[r2SCAN on r2SCAN+rVV10 geometries] bare Rh(111) surface, C atom (bonded to 3 H and N; one of 6 alike) of intact adsorbed Al(NMe2)3, surface coverage 1.01 nm⁻²: ground-state Bader charge of C = 0.29 e, Bader charge of C with the core hole (hole charge included) = -0.80 e, screening electrons gained by the adsorbate with the core hole (Bader count, which overstates charge transfer) = 0.54
[ωB97M-V//ωB97X-D3(BJ)] gaseous Sb(NHMe)3, name: tris(methylamido)antimony: N(2p) character of the hole left by vertical ionisation = 65 %, Sb(5p) character of the hole left by vertical ionisation = 15 %, H(1s) character of the hole left by vertical ionisation = 8 %, Sb(5s) character of the hole left by vertical ionisation = 7 %, rms radius of the orbital vacated by ionization without geometry relaxation = 2.0 Å
[DFT (r2SCAN)] hexagonal La2O3 [P-3m1], Y on La's site next to a vacancy of O, charge +2, on the O site with 4 La at 2.37 to 2.45 Å (remark: such values missed their lab check, which had only other elements): initial-state La 3d core-level binding-energy shift relative to the perfect crystal, averaged over 3 atoms 3.2 Å from the defect center = 0.13 eV, initial-state La 3d core-level binding-energy shift relative to the perfect crystal, averaged over 4 atoms 4.0 Å from the defect center = 0.30 eV, initial-state La 3d core-level binding-energy shift relative to the perfect crystal, averaged over 2 atoms 4.7 Å from the defect center = 0.00 eV, La 3d initial-state CLS (binding-energy scale, perfect-crystal reference) of one atom at a distance of 4.9 Å from the defect centre = 0.31 eV
[r2SCAN on rescaled PBEsol geometries] cubic Ni (nickel) [Fm-3m], self-supporting film (orientation (111), thickness 1.2 nm), 6-atomic-layer film with current flowing along [1-21] at 300 K (remark: not checked against measurements): ballistic conductance normalised to width = 21.9 G₀/nm, ballistic conductance per unit cross-sectional area = 1.41 ×10¹⁵ S/m², ballistic G/A as a fraction of the bulk value = 0.838, CRTA conductivity divided by the bulk value at identical τ = 0.913, relative contribution of the majority spin channel to the total ballistic conductance = 38 %